| crystal | symmetry | case | method | remark | ²⁹Si a_iso [MHz] | axial spin-dipolar term b of the ²⁹Si A-tensor (A∥ = a_iso + 2b) [MHz] |
|---|---|---|---|---|---|---|
| diamond cubic Si | Fd-3m | In on Si's site next to In on Si's site, charge -1, spin 1/2, about D3d symmetry, nucleus: Si with 4 Si at 2.33 to 2.36 Å, 3.92 Å from the atom with the most spin, mean of 12 alike | DD-PBE0 on HSE06 geometries | the isotropic part lacks core polarization | 0.34 | 0.14 |